With PBEsol on HSE06 geometries, we obtain for substitutional Ag on the Ga site in hexagonal GaN (charge 0, spin 1, about Cs symmetry, nucleus: Ga with 4 N at 1.92 to 1.96 Å, 3.86 Å from the atom with the most spin, mean of 2 alike) (remark: the isotropic part lacks core polarization) a ⁶⁹Ga isotropic hyperfine coupling of -8.74 MHz and a ⁶⁹Ga anisotropic hyperfine parameter b (A∥ = a + 2b) of 1.60 MHz.